First-principles data

crystal, space group, system, method, "distance from the Si atom to its nearest neighbour, S (charge +4) [Å]", "distance from the Si atom to its nearest neighbour, S (charge +2) [Å]", "distance from the Si atom to its nearest neighbour, S (charge -2) [Å]"
Ge4SeS3, "P-1, #2", "Si interstitial (Si(i)), ordered alloy", HSE06 hybrid DFT, 2.14, 2.13, 2.10